clean TiN (100) facet, bis(cyclopentadienyl)ruthenium adsorbed, 1.16 nm² supercell, gas pressure 10 Pa
functional: transition-state theory on r²SCAN+rVV10
remark: not checked against measurements
log₁₀ of the equilibrium fractional surface coverage of the undissociated molecule at 250 °C, reactions excluded: -5.4

amorphous Si3N4 with 4.3 NH2 and 4.3 NH per nm², (cyclopentadienyl)tris(dimethylamido)hafnium adsorbed on a full inhibitor layer of acetic acid (bound by AcOH + NH2* → C2H3O2* + NH3; 4.3 per nm²), 1.16 nm² cell, gas at 10 Pa
functional: transition-state theory on rev-vdW-DF2//r²SCAN+rVV10
remark: not checked against measurements; one patch of a glass that a learned potential made; the slab has a lower form; with estimated vibrations
log₁₀ of the equilibrium fractional surface coverage of the undissociated molecule at 250 °C, reactions excluded: -8.7

a-SiO2 with an OH site density of 4.1 sites/nm², bis(ethylcyclopentadienyl)ruthenium adsorbed on a full inhibitor layer of (diethylamino)trimethylsilane (bound by SiMe3(NEt2) + H* → SiC3H9* + C4H11N; 2.8 per nm²), less one molecule per cell,, 1.45 nm² supercell, gas pressure 10 Pa
functional: transition-state theory on rev-vdW-DF2//r²SCAN+rVV10
remark: not checked against measurements; one patch of a glass that a learned potential made; the slab has a lower form; with estimated vibrations
log₁₀ of the equilibrium fractional surface coverage of the undissociated molecule at 250 °C, reactions excluded: -8.0

amorphous Al2O3 with 7.2 OH per nm², MoOF4 adsorbed on a full inhibitor layer of (dimethylamino)trimethylsilane (bound by SiMe3(NMe2) + H* → SiC3H9* + C2H7N; 2.7 per nm²), 1.11 nm² cell, gas at 10 Pa
functional: transition-state theory on optB88-vdW//r²SCAN+rVV10
remark: not checked against measurements; one patch of a glass that a learned potential made; the slab has a lower form; with estimated vibrations
log₁₀ of the equilibrium fractional surface coverage of the undissociated molecule at 400 °C, reactions excluded: -7.8

a-HfO2 with an OH site density of 6.7 sites/nm², MoO2Cl2 adsorbed on a full inhibitor layer of acetylacetone (enol) (bound by Hacac + OH* → C5H7O2* + H2O; 3.3 per nm²), less one molecule per cell,, 1.19 nm² supercell, gas pressure 10 Pa
functional: transition-state theory on r²SCAN+rVV10
remark: not checked against measurements; one patch of a glass that a learned potential made; with estimated vibrations
log₁₀ of the equilibrium fractional surface coverage of the undissociated molecule at 400 °C, reactions excluded: -4.7

clean Ru(0001), methoxo(methyl)bis(methylcyclopentadienyl)hafnium adsorbed on a full inhibitor layer of aniline (bound by aniline → C6H6N* + ½ H2; 1.9 per nm²), less one molecule per cell,, 1.57 nm² supercell, gas pressure 10 Pa
functional: transition-state theory on optB88-vdW//r²SCAN+rVV10
remark: not checked against measurements; with estimated vibrations
log₁₀ of the equilibrium fractional surface coverage of the undissociated molecule at 250 °C, reactions excluded: -2.7

clean W(110), (1,3-cyclohexadiene)(p-cymene)ruthenium adsorbed, 1.13 nm² supercell, gas pressure 10 Pa
functional: transition-state theory on r²SCAN+rVV10
remark: crowded by its periodic images; the adsorbed molecule has a nearly broken bond
log₁₀ of the equilibrium fractional surface coverage of the undissociated molecule at 250 °C, reactions excluded: 0.0

clean Cu(111), aniline adsorbed, 0.88 nm² supercell, gas pressure 10 Pa
functional: transition-state theory on r²SCAN+rVV10
log₁₀ of the equilibrium fractional surface coverage of the undissociated molecule at 250 °C, reactions excluded: -2.4

clean Mo(110), isopropoxodimethylaluminium adsorbed, 1.12 nm² supercell, gas pressure 10 Pa
functional: transition-state theory on optB88-vdW//r²SCAN+rVV10
remark: not checked against measurements
log₁₀ of the equilibrium fractional surface coverage of the undissociated molecule at 250 °C, reactions excluded: 0.0